Calculated properties

At the r2SCAN level, CsFeMnO6 (space group P-31m) (remark: not the ground state) shows a net moment of 0.44 μB per atom.
At the vdW-DF-cx+U level, AlGd3O (space group P-4m2) (3 GPa) shows a net moment of 0.00 μB per atom.
According to PBEsol, Co2Pt (space group P-3m1) (+2% (0001) biaxial strain) has a net moment of 1.25 μB per atom.
According to PBEsol, Cr5Ir (space group P4/mmm) has a net moment of 0.11 μB per atom.
At the rMGGAC level, CoNi4Sn3Y2 (space group P-4m2) (remark: doubtful) shows a net moment of 0.21 μB per atom.
According to SCAN+rVV10, C8H12Cl4N4O2V2 (space group P-1) has a net moment of 0.06 μB per atom.
At the rev-vdW-DF2 level, MoS2Se2V (space group R3m) (-1.6% (0001) biaxial strain) shows a net moment of 0.12 μB per atom.
According to PBEsol, MnAl4 (space group I4/m) has a net moment of 0.26 μB per atom.
At the optB88-vdW level, CaMn2C2 (space group Fddd) (spins ferromagnetic) shows a net moment of 0.31 μB per atom.
At the HSE06 level, Mg6MnO8 (space group Fm-3m) (-1% uniaxial strain along [001]) shows a net moment of 0.20 μB per atom.
According to PBEsol+SOC, BaCrS2 (space group P4/nmm) (spins up-up-down-down) has a net moment of 0.00 μB per atom.
According to r2SCAN, BrCl4Cs2IIr (space group I4mm) has a net moment of 0.11 μB per atom.
At the r2SCAN level, C3CrNbTi2 (space group Cm) (constrained to the Ti2TaNbC3 lattice) shows a net moment of 0.25 μB per atom.
At the r2SCAN level, MnPt5 (space group Amm2) (remark: doubtful: a missing or small moment may come from starting with too little spin, or none) shows a net moment of 0.00 μB per atom.
According to HSE06, SrVFeP2 (space group I-4m2) (remark: doubtful) has a net moment of 0.20 μB per atom.
According to optB88-vdW, FeNiPt6 (space group P4/mmm) has a net moment of 0.17 μB per atom.
At the HSE06 level, Fe2MnSi3 (space group Cmmm) shows a net moment of 1.07 μB per atom.
According to PBEsol, Al3Co2Fe7 (space group C2/m) has a net moment of 1.31 μB per atom.
According to HSE06+D3(BJ), C30H15IN9 (space group P1) (1 GPa) (remark: doubtful: a missing or small moment may come from starting with too little spin, or none) has a net moment of 0.00 μB per atom.
At the rev-vdW-DF2 level, BaVS3 (barium vanadium sulfide) (space group Pm-3m) (6 GPa) (remark: doubtful) shows a net moment of 0.05 μB per atom.
According to HSE06, CrIr3 (space group Pm-3m) has a net moment of 0.38 μB per atom.
According to r2SCAN, GaMnPd2 (space group Fm-3m) has a net moment of 1.09 μB per atom.
At the LDA+SOC level, GeMn2V (space group P4/mmm) (+2.4% (100) biaxial strain) shows a net moment of 0.20 μB per atom.
According to PBEsol, Sc3Ti3FeBiSb (space group P-6) has a net moment of 0.24 μB per atom.
At the HSE06 level, C4SiV2Zr (space group P3m1) (constrained to the ZrMo2SiC4 lattice) shows a net moment of 0.25 μB per atom.
According to optB88-vdW+SOC, Be5Fe (space group F-43m) (uniaxial [001] strain of -1.5%) has a net moment of 0.22 μB per atom.
According to r2SCAN, Al2Co2PtTi (space group Amm2) (constrained to the TiCo2NiAl2 lattice) has a net moment of 0.31 μB per atom.
At the PBEsol+U level, LaNi2O6Ta (space group R3) shows a net moment of 0.00 μB per atom.
According to r2SCAN+SOC, Fe5Pb (space group P4/mmm) has a net moment of 2.32 μB per atom.
According to r2SCAN+rVV10, CrGaSe3 (space group P21/m) (opposite spins on successive (010) layers) has a net moment of 0.00 μB per atom.
At the HISS level, Al6Eu2MgZn (space group C222) ((100) in-plane biaxial strain of +3%, no out-of-plane cell relaxation) shows a net moment of 1.41 μB per atom.
At the HISS level, KS6U2 (space group Immm) (remark: doubtful: the k-mesh, or the interpolation on it, may be too coarse) shows a net moment of 0.38 μB per atom.